Crystal & Space group & Case & Functional & Result & expt. \\
\hline
Pt2NbSe6 & C2/m & - & r²SCAN+D3(BJ) & electronic density of states near the Fermi level (within about 0.2 eV) 0.496 states/eV per atom & - \\
AgCo2Ta2 & P4/mbm & - & DFT-LDA & electronic density of states near the Fermi level (within about 0.2 eV) 0.804 states/eV per atom & - \\
Au2PSe & R-3m & - & HSE06 hybrid DFT & electronic density of states near the Fermi level (within about 0.2 eV) 0.377 states/eV per atom; average vF 8.602 10⁵ m/s & - \\
Mn4N & Pm-3m & +0.8% uniaxial strain along [111] & DFT-LDA & electronic density of states near the Fermi level (within about 0.2 eV) 0.927 states/eV per atom; spin polarization near the Fermi level 55.08 %; largest single-site spin moment (m_max) 2.636 Bohr magnetons; strain energy 0.779 meV per atom; applied uniaxial stress (σ > 0 for tension) 3.183 GPa & unstrained Mn4N (Pm-3m): ordered moment 3.9 μB (for Mn, corner site, neutron diffraction) \\